At the PBEsol level, the band of the bend of OH bonded to Si (mixed with the torsion of OH bonded to Si; the lower in wavenumber of 2 such; one mode per cell) at the reacting site after the step O-HfI3* + NH3 → O-HfI2(NH2)* + HI (earlier: HfI4 binds at O-H and loses I as HI) on (101)-oriented alpha-cristobalite SiO2 with 4.9 Q3 Si-OH surface sites per nm² (1.6 nm² per periodic cell) (remark: not checked against measurements; another conformer than in r2SCAN+rVV10; the product may have lower forms) shows an integrated IR absorption intensity per cell, polarised along the surface normal of 80 km/mol.